NiF4 (C2/m) by DFT (r2SCAN) -> ΔHf -1.54 eV atom⁻¹
AcMg₃N₃ (P6₃/mmc, hexagonal) by DFT (r2SCAN) -> ΔHf -0.91 eV atom⁻¹
SrCaCo₄As₄ (P4/mmm, tetragonal) by DFT (r2SCAN) -> ΔHf -0.60 eV atom⁻¹
Lu2Ag2Tl (P4/mbm) by DFT (r2SCAN) -> ΔHf -0.29 eV atom⁻¹
TiS₂ (Pbcn, orthorhombic) by DFT (PBE) -> ΔHf -1.20 eV atom⁻¹; vs measured: TiS2 (P-3m1): formation enthalpy -400.8 kJ/mol (298.15 K)
La₅CSb₃ (P6₃/mcm, hexagonal) by DFT (r2SCAN) -> ΔHf -1.12 eV atom⁻¹
Li3V2O5 (P21/m) by r2SCAN+U -> ΔHf -2.48 eV atom⁻¹
PbTaO₄ (P2/c, monoclinic) by r2SCAN+rVV10 -> ΔHf -2.29 eV atom⁻¹
Lu₂YFe₃Al₃ (R-3m, rhombohedral) by DFT (r2SCAN) -> ΔHf -0.30 eV atom⁻¹
KNaMoO₄ (P3, trigonal) by DFT (r2SCAN) -> ΔHf -2.24 eV atom⁻¹
TlFeF4 (P4/mmm) by r2SCAN+U -> ΔHf -2.42 eV atom⁻¹
CdS (Cmcm, orthorhombic) by DFT (PBE) -> ΔHf -0.43 eV atom⁻¹; vs measured: CdS (hexagonal, P63mc): formation enthalpy -161.9 kJ/mol, or -0.839 eV/atom